{"formula": "1T-SnSe2", "xc": "HSE06@PBE", "computed electronic band gap [eV]": 0.9, "experiment": "band gap = 1.0 eV"}
{"formula": "Al3P2As", "sg": "Imm2", "case": "+0.8% biaxial strain in the (001) plane", "xc": "HSE06@PBE", "computed electronic band gap [eV]": 2.1}